DFT results

With transition-state theory on r2SCAN+rVV10 with PBEsol's prefactor, we obtain for a single Rh adatom at a densely packed step edge of Nb(110) (remark: this method missed its lab check on barriers; the program warned about an electronic state; the slab's magnetism may be an artefact) a Γ_hop per path for step descent at 25 °C of 2e-11 s⁻¹, a Γ_hop per path for step descent at 100 °C of 7.9e-07 s⁻¹, a Γ_hop per path for step descent at 250 °C of 0.14 s⁻¹ and a Γ_hop per path for step descent at 400 °C of 110 s⁻¹.